{"formula": "Mg4Zn3", "sg": "#148", "case": "neutral Zn vacancy, Zn-rich environment, 28 atoms per supercell", "xc": "HSE06", "remark": "doubtful: it includes the strain energy of another functional's geometry", "defect formation energy [eV]": 0.31}
{"formula": "BaSn2F5I", "sg": "#51", "case": "neutral F vacancy (site 2 of 3), vs. pure elements, 36 atoms/cell", "xc": "SevenNet-0 (machine-learned potential)", "defect formation energy [eV]": 3.90}
{"formula": "La2Pt5Zn5", "sg": "#47", "case": "neutral Zn vacancy (next to 4 Pt and 4 Zn), vs. pure elements, 24 atoms/cell", "xc": "r2SCAN+SOC", "defect formation energy [eV]": 1.39}
{"formula": "Zr3GeSi", "sg": "#12", "case": "neutral Zr vacancy (next to 2 Ge and 4 Si), vs. pure elements, 30 atoms/cell", "xc": "r2SCAN", "defect formation energy [eV]": 4.06}
{"formula": "LaRu2In2B", "sg": "P4/mmm", "case": "neutral Ru vacancy, 24-atom cell, from the pure elements", "xc": "r2SCAN+D3(BJ)+SOC", "remark": "doubtful: it includes the strain energy of another functional's geometry", "defect formation energy [eV]": 1.92}
{"formula": "WSi2C3", "sg": "#156", "case": "neutral C vacancy (next to 4 Si), vs. pure elements, 24 atoms/cell", "xc": "HSE06", "remark": "doubtful: it includes the strain energy of another functional's geometry", "defect formation energy [eV]": 2.06}
{"formula": "MgZn3SSe3", "sg": "#8", "case": "neutral Mg vacancy, vs. pure elements, 32 atoms/cell", "xc": "PBEsol", "defect formation energy [eV]": 4.79}
{"formula": "In5GaP4As2", "sg": "#156", "case": "neutral O interstitial defect, vs. pure elements, 36 atoms/cell", "xc": "r2SCAN", "defect formation energy [eV]": -1.47}
{"formula": "TiV2Sn", "sg": "#131", "case": "neutral Ti vacancy, vs. pure elements, 32 atoms/cell", "xc": "OFR2", "remark": "doubtful: it includes the strain energy of another functional's geometry", "defect formation energy [eV]": 1.34}
{"formula": "Al2PAs", "sg": "#160", "case": "neutral Al-on-P antisite (site 2 of 4), vs. pure elements, 48 atoms/cell", "xc": "PBEsol", "defect formation energy [eV]": 4.17}
{"formula": "AuRhO2", "sg": "P63/mmc", "case": "neutral Au interstitial, 32-atom cell, from the pure elements", "xc": "r2SCAN+D3(BJ)", "defect formation energy [eV]": 6.21}
{"formula": "SrMg5Y4", "sg": "#123", "case": "neutral Mg vacancy (site 3 of 3), vs. pure elements, 40 atoms/cell", "xc": "AM05", "remark": "doubtful: it includes the strain energy of another functional's geometry", "defect formation energy [eV]": 1.84}